[r2SCAN meta-GGA] (0001)-oriented ScCsO2 surface (space group P63/mmc): ionization energy = 1.89 eV
[r2SCAN meta-GGA] AlCuPt4 (space group Cmmm): density = 16.91 g/cm³, energy above competing phases = 11 meV/atom, cohesive energy = 5.58 eV/atom, states at Fermi level = 0.49 per eV per atom
[r2SCAN meta-GGA] (221)-oriented AuCu3-type Sn3Gd surface: work function = 3.86 eV
[the study of doping limits (r²SCAN+rVV10, against HSE06's band edges)] MgCaS2 (space group R-3m): p-type doping limit above the valence-band top = -0.24 eV, n-type doping limit below the conduction-band bottom = 0.15 eV
[r2SCAN meta-GGA] CsRh8Sb5 (space group P4/mmm): formation energy = -0.42 eV per atom
[r2SCAN meta-GGA] CuPt2Rh (space group P4/mmm): calculated band gap = 0.00 eV
[r²SCAN+rVV10] ScBaSi3 (space group P6/mmm): shear modulus = 40 GPa, Young's modulus = 97 GPa
[r2SCAN meta-GGA] Ga2PtFe (space group P21): largest atomic moment = 2.55 μB, magnetisation = 0.46 T, size of the spin polarisation at Fermi level = 56 %, lead of parallel spins over the best other order = 4 meV per magnetic atom
[r2SCAN meta-GGA] CuAlS2 (space group P-4m2): density = 3.50 g/cm³, energy above competing phases = 13 meV/atom, cohesive energy = 4.31 eV/atom; vs experimental value: CuAlS2 (chalcopyrite, I-42d): density 3.47 g/cm³
[r2SCAN meta-GGA] AlNaSi (space group P4/nmm): formation energy = -0.15 eV per atom
[r2SCAN meta-GGA] WMo6Be6B8 (space group P63/m), (10-11) surface: surface energy = 2.56 J/m²
[r²SCAN+U] MoO3 (space group P2/c): shear modulus = 41 GPa, Young's modulus = 89 GPa
[r²SCAN+rVV10] Rb2NaInBi2 (space group Ibam): magnetic moment = 0.00 μB per atom
[r2SCAN meta-GGA] CuNa2SbS4 (space group I-4): volume = 24.2 Å³ per atom
[r²SCAN+rVV10] Li2MoTe2 (space group R-3c): shear modulus = 16 GPa, Young's modulus = 40 GPa
[r2SCAN meta-GGA] BaSi2O5 (space group P21/c): shear modulus = 36 GPa, Young's modulus = 93 GPa
[HSE06 hybrid DFT] Hf3MnSe7 (space group C2/m): calculated least direct gap = 1.22 eV
[r²SCAN+rVV10] Ba3BiO (space group Pm-3m): density = 6.67 g/cm³, energy above competing phases = 25 meV/atom, cohesive energy = 4.17 eV/atom, states at Fermi level = 0.53 per eV per atom
[HSE06 hybrid DFT] CuLi2PO4 (space group P3221): calculated least direct gap = 4.47 eV, density = 3.28 g/cm³, energy above competing phases = 66 meV/atom
[r2SCAN meta-GGA] Ga2ZnGeP4 (space group I-4), no spin: density = 4.15 g/cm³, cohesive energy = 3.47 eV/atom
[r²SCAN+DMFT at 600 K with a fixed double counting, paramagnetic] Co13Mn8Sb8 (space group I-4m2), double counting: fixed, kelvin: 600: paramagnet's gap by DMFT = 0.0 eV, paramagnet's largest lasting local moment along one axis by DMFT = 3.57 μB, largest instantaneous local moment along one axis by DMFT = 3.72 μB
[HSE06 hybrid DFT] Ni5Mg8O16 (space group Pmmm): density = 4.38 g/cm³, energy above competing phases = 42 meV/atom
[DD-r²SCANH with spin-orbit coupling] Sr3Nb6F20 (space group P-3c1): excess of the least direct gap over the band gap by DD-r2SCANH = 0.00 eV
[r2SCAN meta-GGA] MoNb3N6 (space group Pmc21): bulk modulus = 330 GPa